MgHfZrPd (110) surface (P4mm, #99), 6.9 Å film | r2SCAN meta-GGA | electron work function 3.81 eV
Ru3GaAl2 (010) surface (Cmmm, #65), 6.3 Å film | HSE06 hybrid DFT | electron work function 4.93 eV
TiAsS4 (P2/m), sheet, 1 layer | HSE06+D3(BJ) (remark: doubtful) | electron work function 6.14 eV
Al2MnWO8 (100) surface (Cmmm, #65), 9.3 Å film | DFT (PBEsol) | electron work function 7.28 eV
Hf3Zr2C2N3 (110) surface (I4mm, #107), 9.1 Å film | SOGGA | electron work function 2.69 eV
Ti2GaC MAX phase (P63/mmc), (10-10) surface, 5.3 Å film | r2SCAN meta-GGA | electron work function 4.43 eV
BaLaBi (I4/mmm), (100) surface, 9.9 Å film | r2SCAN+D4+SOC | electron work function 2.38 eV
Au4Ag (110) surface (C2/m, #12), 3.4 Å film | rMS-RPBEl (remark: doubtful) | electron work function 4.87 eV
SrMg2Sn2 (P4/nmm), (100) surface, 9.5 Å film | DFT (PBEsol) | electron work function 3.53 eV
Fe2NiP (I-4), (100) surface, 8.9 Å film | DFT (PBEsol) | electron work function 4.62 eV
Pd3Zn2Al2 (0001) surface (R-3m, #166), 6.8 Å film | optB86b-vdW (remark: doubtful) | electron work function 4.27 eV
Zr3VIn2C2 (11-20) surface (P3m1, #156), 6.5 Å film | r2SCAN+D3(BJ)-ATM | electron work function 3.29 eV